Calculations on the Si_Al defect in AlAs8Ga7 (#216) (an ordered alloy) with DD-RSH-CAM yield a minimum Si–As interatomic distance in charge state 0 of 2.39 Å and a Si off-site displacement, q = 0 of 0.05 Å.